Calculated properties

Calculations on Ga5AlN5P [Cm, #8] (uniaxial strain ε = -0.5% along [010]) with PBE yield an energy relative to the unstrained cell of 0.243 meV/atom and a uniaxial stress, positive in tension of -1.224 GPa.
With PBE+D3, we obtain for Au5Bi [R32, #155] (+1.6% axial strain along [1-100] at fixed cross-section) a density of states within about 0.2 eV of the Fermi level of 0.251 states/eV per atom, an energy relative to the unstrained cell of 1.465 meV/atom and a uniaxial stress, positive in tension of 1.442 GPa.
Calculations on ε-FeSi [P213] (at 8 GPa) with PBE yield a volume of 10.7 Å³ per atom.
With PET-OMat-S (machine-learned potential), we obtain for W4MoCAs4 [P3m1, #156] an energy of formation of 0.14 eV per atom.
Calculations on Zn3SSe2 [P-3m1] (at 3 GPa) with PBEsol yield a volume of 16.9 Å³ per atom.
With PBEsol, we obtain for Sr4Cl5F3 [P-43m, #215] (constrained to the Ca4Cl5F3 lattice) a mean electron mass of 0.60 electron masses.
Calculations on a nanosheet of Sb2OTe2 (biaxial in-plane strain ε = -1.5%) with HSE06@PBE yield an electron affinity of 3.56 eV.
With LDA, we obtain for ScIn4GaN6 [P3m1, #156] (under biaxial strain of +1.5% in the (0001) plane) an energy relative to the unstrained cell of 4.741 meV/atom and a mean in-plane stress, positive in tension of 3.641 GPa.
Calculations on BaSnO2 [P4mm, #99] with r²SCAN yield a volume of 18.6 Å³ per atom.
Calculations on CdZn3S2Te2 [P-4m2] (-0.8% biaxial strain in the (001) plane) with LDA yield a volume of 24.2 Å³ per atom.
Calculations on WMoSe3Te [P3m1, #156] (under biaxial strain of +2% in the (0001) plane) with PBE+D3(BJ) yield a strain normal to the (0001) plane of -0.824 %.
Calculations on Hf2TiSiO8 [I-4m2, #119] (strained +3.6% in shear between [110] and [001]) with PBE yield a mean electron mass of 1.72 electron masses.
Calculations on HfSn3Te8 [P2/m, #10] with vdW-DF yield a density of states within about 0.4 eV of the Fermi level of 0.518 states/eV per atom.
With revPBE, we obtain for SnGeSb4Se8 [P2/m, #10] an energy of formation of -0.09 eV per atom.
Calculations on Ti2NbMoS8 [P3m1] with PBE+D3(BJ) yield an energy of formation of -1.18 eV per atom.
Calculations on Zn3S2Te [P3m1, #156] with PBEsol yield a lowest optical phonon at the zone centre (negative if imaginary) of 47.35 cm⁻¹.
Calculations on MgGeN2 [P3m1] with LDA yield a mean electron mass of 0.15 electron masses.
Calculations on SnSi7 [P-43m, #215] with GFN1-xTB (tight binding) yield a volume of 23.0 Å³ per atom.
With HSE06, we obtain for orthorhombic SiS2 (pressure: 4 GPa) a calculated band gap of 3.23 eV.
Calculations on luzonite-type InGa3As4 with GFN1-xTB (tight binding) yield a shear modulus (Hill average) of 23.73 GPa, a Young's modulus (Hill average) of 63.01 GPa, an elastic constant C11 of 83.81 GPa, an elastic constant C12 of 49.57 GPa, an elastic constant C44 of 29.53 GPa and a Poisson's ratio (Hill average) of 0.328.
Calculations on HfSiC2 [R3m, #160] (under biaxial strain of -1% in the (0001) plane) with rev-vdW-DF2 yield a calculated band gap of 1.22 eV.
Calculations on WRe3Se3Te5 [P3m1, #156] with vdW-DF-C09 yield a net moment of 0.01 μB per atom.
With r²SCAN+SOC, we obtain for Hf3ZrO8 [P-42m, #111] ((001) plane strained biaxially by -2.25%, remaining dimensions unchanged) a calculated smallest direct gap of 5.217 eV.
Calculations on Sr2ZrHfO6 [P4mm, #99] with MACE-MPA-0 (machine-learned potential) yield a lowest optical phonon at the zone centre (negative if imaginary) of 40.43 cm⁻¹.